compound, space group, functional, result
orthorhombic BrMgNZn, Pnma, r2SCAN meta-GGA, calculated band gap 3.1 eV
trigonal LaO₆SbZr, P312, DFT (PBE), net magnetic moment 0.0 μB per atom
Ba3SrCa2Mo2O12, P-4m2, HSE06 hybrid DFT, calculated band gap 3.4 eV
cubic CdF₆K₂Pd, Fm3̄m, r2SCAN meta-GGA, net magnetic moment 0.0 μB per atom